Calculated properties

Q: What does r2SCAN+rVV10 give for In-substituted wurtzite GaN (8.33% cation-site substitution) ((0001) film at +1% biaxial strain, one quasi-random Ga44In4N48 cell, uniform polarization reversal through the layered hexagonal structure)?
A: The volume per cation site (TS) is 22.73 Å^3, the c/a at the transition state is 1.545 and the calculated electronic band gap (at the transition state) is 2.04 eV.

Task: estimate the r2SCAN+rVV10 result for (Mg, Si)-codoped w-AlN with Mg on 8.33% and Si on 8.33% of cation sites ((0001) film at +3% biaxial strain, one quasi-random Al40Mg4Si4N48 cell, uniform polarization reversal through the layered hexagonal structure).
Answer: volume per cation site (TS) 18.87 Å^3, c/a at the transition state 1.327 and calculated electronic band gap (at the transition state) 3.75 eV

Task: estimate the r2SCAN+rVV10 result for HfO2:Y (Pca2₁, 6.25% cation-site substitution, 1.56% of O sites vacant for charge balance) ((111) film at +2% biaxial strain, one quasi-random Hf30Y2O63 cell, uniform polarization reversal through the tetragonal structure) (remark: the tetragonal structure is distorted).
Answer: volume per cation site (TS) 33.99 Å^3 and calculated electronic band gap (at the transition state) 4.25 eV

Q: What does r2SCAN+rVV10 give for Hf0.5Zr0.5O2:Gd (Pca2₁, 12.5% cation-site substitution, 3.12% of O sites vacant for charge balance) ((001) film at -2% biaxial strain, one quasi-random Hf14Zr14Gd4O62 cell, uniform polarization reversal with oxygen crossing the cation planes, through Pbcm) (remark: 4f levels left out)?
A: The volume per cation site (TS) is 33.48 Å^3 and the calculated electronic band gap (at the transition state) is 3.68 eV.

Q: What does r2SCAN+rVV10 give for Mg+Ge co-substituted rocksalt GaN (cation-site fractions: 25% Mg, 25% Ge) (stress-free, one quasi-random Ga24Mg12Ge12N48 cell)?
A: The V per cation is 18.82 Å^3.

Q: What does r2SCAN+rVV10 give for wurtzite AlN:Zr with 6.25% cation-site substitution and 2.08% of cation sites vacant for charge compensation ((0001) film at 0% biaxial strain, one quasi-random Al44Zr3N48 cell, uniform polarization reversal through the layered hexagonal structure)?
A: The volume per cation site (TS) is 19.05 Å^3, the c/a at the transition state is 1.409 and the calculated electronic band gap (at the transition state) is 2.84 eV.

Task: estimate the r2SCAN+rVV10 result for non-polar orthorhombic (Pbcn) HfO2 with Y on 6.25% of the cation sites and V on 6.25% of the cation sites (stress-free, one quasi-random Hf28Y2V2O64 cell).
Answer: V per cation 36.26 Å^3

Q: What does r2SCAN+rVV10 give for Mn-substituted wurtzite ZnO (25% cation-site substitution) (stress-free, one quasi-random Zn36Mn12O48 cell, lowest unconstrained path found for polarization reversal in 48 formula units) (remark: an electronic state is unsure)?
A: The volume per cation site (TS) is 24.56 Å^3 and the c/a at the transition state is 1.587.